Simulation summary

Within r2SCAN+rVV10, one CO2 molecule in densified a-SiO2 (at one cell's bottleneck, in a ring of 8 Si and 8 O atoms, centred 2.11 Å from the nearest atom of the undisturbed glass, closest contact C to O 2.43 Å, at the transition state) (remark: the glass is a bond-switching model; a lower path may be missing) is found to have a harmonic wavenumber of the guest with the glass held still (highest mode) of 2420 cm-1, a harmonic wavenumber of the guest with the glass held still (2nd highest mode) of 1360 cm-1, a harmonic wavenumber of the guest with the glass held still (3rd highest mode) of 610 cm-1, a harmonic wavenumber of the guest with the glass held still (4th highest mode) of 590 cm-1, a harmonic wavenumber of the guest with the glass held still (5th highest mode) of 320 cm-1 and a harmonic wavenumber of the guest with the glass held still (6th highest mode) of 290 cm-1.
One HF molecule in Si28B6P4O75 glass (a borophosphosilicate with Si, B and P in the atomic proportions 14:3:2) (at one cell's lowest site, centred 2.12 Å from the nearest atom of the undisturbed glass, closest contact H to O 1.47 Å, at rest) was studied in r2SCAN+rVV10 (remark: the glass is a bond-switching model; for the intact gas, which may also react with the glass), where its harmonic wavenumber of the guest with the glass held still (highest mode) equals 2710 cm-1, its harmonic wavenumber of the guest with the glass held still (2nd highest mode) equals 1030 cm-1, its harmonic wavenumber of the guest with the glass held still (3rd highest mode) equals 920 cm-1, its harmonic wavenumber of the guest with the glass held still (4th highest mode) equals 310 cm-1, its harmonic wavenumber of the guest with the glass held still (5th highest mode) equals 200 cm-1 and its harmonic wavenumber of the guest with the glass held still (6th highest mode) equals 150 cm-1.
Within r2SCAN+rVV10, one He atom in Si46N32C26H28 model of a-SiCN:H at 21 at% H (at one cell's bottleneck, in a ring of 6 Si, 4 C and 2 N atoms, centred 1.35 Å from the nearest atom of the undisturbed glass, closest contact He to H 1.80 Å, at the transition state) (remark: the glass is a bond-switching model) is found to have a harmonic wavenumber of the guest with the glass held still (highest mode) of 740 cm-1 and a harmonic wavenumber of the guest with the glass held still (2nd highest mode) of 520 cm-1.
One CH4 molecule in organosilicate glass (SiCOH) with one methyl group to each Si (modelled as Si22C22O33H66) (at one cell's bottleneck, centred 2.01 Å from the nearest atom of the undisturbed glass, closest contact H to H 2.11 Å, at the transition state) was studied in r2SCAN+rVV10 (remark: the glass is a bond-switching model; what the saddle joins is unconfirmed; a lower path may be missing; the top is approximate, as no saddle converged), where its harmonic wavenumber of the guest with the glass held still (highest mode) equals 3160 cm-1, its harmonic wavenumber of the guest with the glass held still (2nd highest mode) equals 3140 cm-1, its harmonic wavenumber of the guest with the glass held still (3rd highest mode) equals 3130 cm-1, its harmonic wavenumber of the guest with the glass held still (4th highest mode) equals 3020 cm-1, its harmonic wavenumber of the guest with the glass held still (5th highest mode) equals 1550 cm-1 and its harmonic wavenumber of the guest with the glass held still (6th highest mode) equals 1540 cm-1.
Within r2SCAN+rVV10, one CO2 molecule in porous OSG (SiCOH) with CH3/Si = 2/3 (Si27C18O45H54 cell) (at one cell's bottleneck, centred 2.25 Å from the nearest atom of the undisturbed glass, closest contact O to H 2.63 Å, at the transition state) (remark: the glass is a bond-switching model; the gas only turns or shifts at the saddle; the top is approximate, as no saddle converged) is found to have a harmonic wavenumber of the guest with the glass held still (7th highest mode) of 50 cm-1 and a harmonic wavenumber of the guest with the glass held still (8th highest mode) of 50 cm-1.
One N2 molecule in H-free amorphous silicon oxycarbide with 9 at.% C (Si42C10O64 model) (at one cell's lowest site, centred 3.22 Å from the nearest atom of the undisturbed glass, closest contact N to O 3.04 Å, at rest) was studied in r2SCAN+rVV10 (remark: the glass is a bond-switching model; for the intact gas, which may also react with the glass), where its harmonic wavenumber of the guest with the glass held still (highest mode) equals 2500 cm-1, its harmonic wavenumber of the guest with the glass held still (2nd highest mode) equals 120 cm-1, its harmonic wavenumber of the guest with the glass held still (3rd highest mode) equals 60 cm-1, its harmonic wavenumber of the guest with the glass held still (4th highest mode) equals 50 cm-1 and its harmonic wavenumber of the guest with the glass held still (5th highest mode) equals 40 cm-1.
Within r2SCAN+rVV10, one HF molecule in organosilicate glass (SiCOH) with CH2 as a quarter of its bridges (modelled as Si32C16O48H32) (at one cell's bottleneck, centred 2.26 Å from the nearest atom of the undisturbed glass, closest contact H to H 1.99 Å, at the transition state) (remark: the glass is a bond-switching model) is found to have a harmonic wavenumber of the guest with the glass held still (highest mode) of 3910 cm-1, a harmonic wavenumber of the guest with the glass held still (2nd highest mode) of 500 cm-1, a harmonic wavenumber of the guest with the glass held still (3rd highest mode) of 150 cm-1, a harmonic wavenumber of the guest with the glass held still (4th highest mode) of 120 cm-1 and a harmonic wavenumber of the guest with the glass held still (5th highest mode) of 80 cm-1.
One Ar atom in hydrogenated amorphous silicon, with 10% H (modelled as H12Si108) (at one cell's lowest site, centred 2.31 Å from the nearest atom of the undisturbed glass, closest contact Ar to H 2.47 Å, at rest) was studied in r2SCAN+rVV10 (remark: a learned potential made the glass), where its harmonic wavenumber of the guest with the glass held still (highest mode) equals 150 cm-1, its harmonic wavenumber of the guest with the glass held still (2nd highest mode) equals 90 cm-1 and its harmonic wavenumber of the guest with the glass held still (3rd highest mode) equals 40 cm-1.